{"formula": "ordered CoGa0.25Al0.75", "sg": "No. 47", "xc": "DFT (r2SCAN)", "per-atom electron population of the occupied Co(3d) states": 8.1, "Co 3d-band center vs. E_F (occupied states) [eV]": -2.09, "per-atom electron population of the occupied Ga(4s) states": 1.0, "Ga 4s-band center vs. E_F (occupied states) [eV]": -8.01, "per-atom electron population of the occupied Ga(4p) states": 2.4, "Ga 4p-band center vs. E_F (occupied states) [eV]": -4.66}
{"formula": "(NH4)2PO3F", "sg": "No. 33", "xc": "r2SCAN+rVV10", "per-atom electron population of the occupied N(2p) states": 4.3, "barycentre of the filled part of the N 2p band referenced to the valence band edge E_v [eV]": -6.60, "per-atom electron population of the occupied H(1s) states": 0.5, "barycentre of the filled part of the H 1s band referenced to the valence band edge E_v [eV]": -6.85, "per-atom electron population of the occupied P(3p) states": 1.1, "barycentre of the filled part of the P 3p band referenced to the valence band edge E_v [eV]": -4.46}
{"formula": "C12H12CuN4O4", "sg": "No. 15", "xc": "r2SCAN+rVV10", "per-atom electron population of the occupied N(2p) states": 3.9, "barycentre of the filled part of the N 2p band referenced to the valence band edge E_v [eV]": -5.58, "per-atom electron population of the occupied H(1s) states": 0.6, "barycentre of the filled part of the H 1s band referenced to the valence band edge E_v [eV]": -6.96}
{"formula": "Y5Fe2Te2", "sg": "No. 63", "xc": "r2SCAN+rVV10", "per-atom electron population of the occupied Y(4d) states": 2.2, "Y 4d-band center vs. E_F (occupied states) [eV]": -1.87, "per-atom electron population of the occupied Fe(3d) states": 6.8, "Fe 3d-band center vs. E_F (occupied states) [eV]": -2.15, "per-atom electron population of the occupied Te(5s) states": 1.7, "Te 5s-band center vs. E_F (occupied states) [eV]": -12.35}
{"formula": "Tl3Bi2ScSe6", "sg": "No. 12", "xc": "r2SCAN+rVV10", "per-atom electron population of the occupied Sc(3d) states": 1.6, "per-atom electron population of the occupied Se(4p) states": 4.6, "barycentre of the filled part of the Se 4p band referenced to the valence band edge E_v [eV]": -2.55}
{"formula": "LaRhGeO", "sg": "P4/nmm", "xc": "DFT (r2SCAN)", "per-atom electron population of the occupied La(5d) states": 1.4, "La 5d-band center vs. E_F (occupied states) [eV]": -3.98, "per-atom electron population of the occupied La(4f) states": 0.2, "La 4f-band center vs. E_F (occupied states) [eV]": -3.24, "per-atom electron population of the occupied Rh(4d) states": 8.4, "Rh 4d-band center vs. E_F (occupied states) [eV]": -2.62}
{"formula": "ScRh5Ga4", "sg": "No. 123", "xc": "DFT (r2SCAN)", "per-atom electron population of the occupied Ga(4p) states": 2.1, "Ga 4p-band center vs. E_F (occupied states) [eV]": -4.73}
{"formula": "K2Cu(C2O4)2·4H2O", "sg": "No. 14", "xc": "r2SCAN+U+rVV10", "per-atom electron population of the occupied C(2p) states": 1.9, "barycentre of the filled part of the C 2p band referenced to the valence band edge E_v [eV]": -6.56, "per-atom electron population of the occupied O(2p) states": 4.8, "barycentre of the filled part of the O 2p band referenced to the valence band edge E_v [eV]": -3.50}
{"formula": "La3RuGe2", "sg": "No. 62", "xc": "DFT (r2SCAN)", "per-atom electron population of the occupied Ge(4s) states": 1.4, "Ge 4s-band center vs. E_F (occupied states) [eV]": -7.98, "per-atom electron population of the occupied Ge(4p) states": 2.9, "Ge 4p-band center vs. E_F (occupied states) [eV]": -1.81}
{"formula": "Hf2ZrCoCu2Al3", "sg": "No. 38", "xc": "DFT (r2SCAN)", "per-atom electron population of the occupied Hf(5d) states": 3.1, "Hf 5d-band center vs. E_F (occupied states) [eV]": -2.05, "per-atom electron population of the occupied Zr(4d) states": 3.1, "Zr 4d-band center vs. E_F (occupied states) [eV]": -1.88, "per-atom electron population of the occupied Co(3d) states": 8.0, "Co 3d-band center vs. E_F (occupied states) [eV]": -1.62}
{"formula": "La3Zn4Ge4", "sg": "Immm", "xc": "DFT (r2SCAN)", "per-atom electron population of the occupied La(5d) states": 2.4, "La 5d-band center vs. E_F (occupied states) [eV]": -2.29, "per-atom electron population of the occupied La(4f) states": 0.2, "La 4f-band center vs. E_F (occupied states) [eV]": -1.88, "per-atom electron population of the occupied Zn(3d) states": 9.9, "Zn 3d-band center vs. E_F (occupied states) [eV]": -7.84}
{"formula": "Ti2Te3Se", "sg": "Pm", "xc": "r2SCAN+rVV10", "per-atom electron population of the occupied Ti(3d) states": 2.8, "Ti 3d-band center vs. E_F (occupied states) [eV]": -2.55, "per-atom electron population of the occupied Te(5s) states": 1.8, "Te 5s-band center vs. E_F (occupied states) [eV]": -11.21, "per-atom electron population of the occupied Te(5p) states": 4.3, "Te 5p-band center vs. E_F (occupied states) [eV]": -2.79}
{"formula": "CuAu6In", "sg": "P4/mmm", "xc": "DFT (r2SCAN)", "per-atom electron population of the occupied Cu(3d) states": 9.8, "Cu 3d-band center vs. E_F (occupied states) [eV]": -2.32, "per-atom electron population of the occupied Au(5d) states": 9.7, "Au 5d-band center vs. E_F (occupied states) [eV]": -4.72, "per-atom electron population of the occupied In(5s) states": 1.4, "In 5s-band center vs. E_F (occupied states) [eV]": -6.26}
{"formula": "ZrGe", "sg": "No. 225", "xc": "DFT (r2SCAN)", "per-atom electron population of the occupied Zr(4d) states": 3.0, "Zr 4d-band center vs. E_F (occupied states) [eV]": -2.42, "per-atom electron population of the occupied Ge(4s) states": 1.4, "Ge 4s-band center vs. E_F (occupied states) [eV]": -8.69, "per-atom electron population of the occupied Ge(4p) states": 3.0, "Ge 4p-band center vs. E_F (occupied states) [eV]": -2.55}
{"formula": "CaIn15Sn4", "sg": "No. 123", "xc": "DFT (r2SCAN)", "per-atom electron population of the occupied Sn(5p) states": 2.3, "Sn 5p-band center vs. E_F (occupied states) [eV]": -3.10}
{"formula": "GdLuCu2O2S2", "sg": "No. 99", "xc": "DFT (r2SCAN)", "per-atom electron population of the occupied Gd(5d) states": 1.3, "barycentre of the filled part of the Gd 5d band referenced to the valence band edge E_v [eV]": -4.30, "per-atom electron population of the occupied Gd(4f) states": 7.1, "barycentre of the filled part of the Gd 4f band referenced to the valence band edge E_v [eV]": -4.32, "per-atom electron population of the occupied Lu(5d) states": 1.3, "barycentre of the filled part of the Lu 5d band referenced to the valence band edge E_v [eV]": -4.34}
{"formula": "C12H6F2N2O2", "sg": "No. 2", "xc": "r2SCAN+rVV10", "per-atom electron population of the occupied C(2p) states": 2.5, "barycentre of the filled part of the C 2p band referenced to the valence band edge E_v [eV]": -5.49, "per-atom electron population of the occupied H(1s) states": 0.6, "barycentre of the filled part of the H 1s band referenced to the valence band edge E_v [eV]": -6.87, "per-atom electron population of the occupied O(2p) states": 3.9, "barycentre of the filled part of the O 2p band referenced to the valence band edge E_v [eV]": -5.81}
{"formula": "InGa5Al", "sg": "P4/mmm", "xc": "DFT (r2SCAN)", "per-atom electron population of the occupied In(5s) states": 1.1, "In 5s-band center vs. E_F (occupied states) [eV]": -4.87, "per-atom electron population of the occupied In(5p) states": 1.7, "In 5p-band center vs. E_F (occupied states) [eV]": -3.78, "per-atom electron population of the occupied Ga(4s) states": 1.2, "Ga 4s-band center vs. E_F (occupied states) [eV]": -5.50}
{"formula": "Cd2Pt3O8", "sg": "No. 166", "xc": "DFT (r2SCAN)", "per-atom electron population of the occupied Cd(4d) states": 9.9, "barycentre of the filled part of the Cd 4d band referenced to the valence band edge E_v [eV]": -6.85, "per-atom electron population of the occupied Pt(5d) states": 7.6, "barycentre of the filled part of the Pt 5d band referenced to the valence band edge E_v [eV]": -3.57, "per-atom electron population of the occupied O(2p) states": 5.0, "barycentre of the filled part of the O 2p band referenced to the valence band edge E_v [eV]": -3.74}
{"formula": "LaPuO5", "sg": "No. 15", "xc": "r2SCAN+U", "per-atom electron population of the occupied Pu(5f) states": 4.7, "barycentre of the filled part of the Pu 5f band referenced to the valence band edge E_v [eV]": -1.80, "per-atom electron population of the occupied O(2p) states": 4.5, "barycentre of the filled part of the O 2p band referenced to the valence band edge E_v [eV]": -2.01}
{"formula": "LaCu4Au8", "sg": "No. 139", "xc": "DFT (r2SCAN)", "per-atom electron population of the occupied Au(5d) states": 9.7, "Au 5d-band center vs. E_F (occupied states) [eV]": -4.65}
{"formula": "BiCoFeO5", "sg": "No. 55", "xc": "r2SCAN+U", "per-atom electron population of the occupied Fe(3d) states": 5.7, "Fe 3d-band center vs. E_F (occupied states) [eV]": -5.77, "per-atom electron population of the occupied O(2p) states": 5.0, "O 2p-band center vs. E_F (occupied states) [eV]": -3.40}
{"formula": "Hf2Ni3IrSi4", "sg": "No. 115", "xc": "DFT (r2SCAN)", "per-atom electron population of the occupied Si(3p) states": 3.0, "Si 3p-band center vs. E_F (occupied states) [eV]": -4.70}
{"formula": "AgSn4Se5", "sg": "I4/m", "xc": "r2SCAN+rVV10", "per-atom electron population of the occupied Ag(4d) states": 9.9, "Ag 4d-band center vs. E_F (occupied states) [eV]": -3.73, "per-atom electron population of the occupied Sn(5s) states": 1.8, "Sn 5s-band center vs. E_F (occupied states) [eV]": -6.10, "per-atom electron population of the occupied Sn(5p) states": 1.8, "per-atom electron population of the occupied Se(4p) states": 4.5}
{"formula": "RbTl2CaCl5", "sg": "No. 71", "xc": "r2SCAN+rVV10", "per-atom electron population of the occupied Rb(4p) states": 6.0, "barycentre of the filled part of the Rb 4p band referenced to the valence band edge E_v [eV]": -9.62, "per-atom electron population of the occupied Tl(6s) states": 2.0, "barycentre of the filled part of the Tl 6s band referenced to the valence band edge E_v [eV]": -3.03, "per-atom electron population of the occupied Tl(6p) states": 0.7, "per-atom electron population of the occupied Cl(3p) states": 5.6}
{"formula": "K3CuGe4", "sg": "No. 59", "xc": "DFT (r2SCAN)", "per-atom electron population of the occupied K(3p) states": 6.0, "barycentre of the filled part of the K 3p band referenced to the valence band edge E_v [eV]": -14.70, "per-atom electron population of the occupied Cu(3d) states": 9.8, "barycentre of the filled part of the Cu 3d band referenced to the valence band edge E_v [eV]": -2.38, "per-atom electron population of the occupied Ge(4s) states": 1.6, "barycentre of the filled part of the Ge 4s band referenced to the valence band edge E_v [eV]": -7.13}
{"formula": "MgInRhO4", "sg": "No. 91", "xc": "DFT (r2SCAN)", "per-atom electron population of the occupied O(2p) states": 5.0, "barycentre of the filled part of the O 2p band referenced to the valence band edge E_v [eV]": -4.11}
{"formula": "FeNiIr6", "sg": "No. 123", "xc": "DFT (r2SCAN)", "per-atom electron population of the occupied Fe(3d) states": 6.5, "Fe 3d-band center vs. E_F (occupied states) [eV]": -3.54, "per-atom electron population of the occupied Ni(3d) states": 8.7, "Ni 3d-band center vs. E_F (occupied states) [eV]": -2.46, "per-atom electron population of the occupied Ir(5d) states": 7.9, "Ir 5d-band center vs. E_F (occupied states) [eV]": -3.60}
{"formula": "LiCaPaS4", "sg": "No. 74", "xc": "r2SCAN+rVV10", "per-atom electron population of the occupied Pa(6d) states": 2.7, "per-atom electron population of the occupied Pa(5f) states": 1.6, "barycentre of the filled part of the Pa 5f band referenced to the valence band edge E_v [eV]": -1.05, "per-atom electron population of the occupied S(3p) states": 4.7, "barycentre of the filled part of the S 3p band referenced to the valence band edge E_v [eV]": -1.50}
{"formula": "Ba10Ge7O3", "sg": "P-6m2", "xc": "DFT (r2SCAN)", "per-atom electron population of the occupied Ba(5p) states": 5.9, "Ba 5p-band center vs. E_F (occupied states) [eV]": -13.76, "per-atom electron population of the occupied Ge(4s) states": 1.6, "Ge 4s-band center vs. E_F (occupied states) [eV]": -7.85, "per-atom electron population of the occupied Ge(4p) states": 3.4, "Ge 4p-band center vs. E_F (occupied states) [eV]": -1.66}
{"formula": "Cu4Zn8In", "sg": "I4/mmm", "xc": "DFT (r2SCAN)", "per-atom electron population of the occupied Cu(3d) states": 9.8, "Cu 3d-band center vs. E_F (occupied states) [eV]": -3.75, "per-atom electron population of the occupied Zn(3d) states": 10, "Zn 3d-band center vs. E_F (occupied states) [eV]": -7.99, "per-atom electron population of the occupied In(5s) states": 1.6, "In 5s-band center vs. E_F (occupied states) [eV]": -5.70}
{"formula": "orthorhombic GdInO3", "xc": "DFT (r2SCAN)", "per-atom electron population of the occupied In(5p) states": 0.7, "barycentre of the filled part of the In 5p band referenced to the valence band edge E_v [eV]": -2.84, "per-atom electron population of the occupied O(2p) states": 4.9, "barycentre of the filled part of the O 2p band referenced to the valence band edge E_v [eV]": -1.69}